First-principles data

At the r2SCAN meta-GGA level, LiCa2Si3 (Pnnm) (r2SCAN structure, axes c < a < b) shows a ρ₀λ product along a (constant mean free path approximation) of 68.7 ×10⁻¹⁶ Ω m², a ρ₀λ product along b (constant mean free path approximation) of 699 ×10⁻¹⁶ Ω m², a resistivity–mean free path product for transport along c, constant-λ approximation of 18.6 ×10⁻¹⁶ Ω m² and a resistivity × mean free path (constant MFP, based on direction-averaged conductivity) of 42.9 ×10⁻¹⁶ Ω m².